Simulation summary

Formula  Space group  Case  Theory  Result
orthorhombic Hg2Ba  Imma, #74  -  r²SCAN  density of states within about 0.2 eV of the Fermi level 0.682 states/eV per atom
tetragonal Cu3Pt4W  I4/mmm, #139  -  EAM (force field)  elastic constant C44 88.81 GPa; Poisson's ratio (Hill average) 0.378; longitudinal speed of sound in a polycrystal 4.001 km/s; transverse speed of sound in a polycrystal 1.773 km/s; elastic Debye temperature 248.5 K
rhombohedral Al2Ti5C3  R-3m, #166  Cr substitutional on Al, 1 out of 8  r²SCAN  substitution energy 1.86 eV
orthorhombic Ga3In3S8  Imm2, #44  neutral In vacancy (6-fold site), 28-atom simulation cell  r²SCAN  mean outward shift of the defect site's first shell of neighbours -0.060 Å; largest shift of a host atom 0.813 Å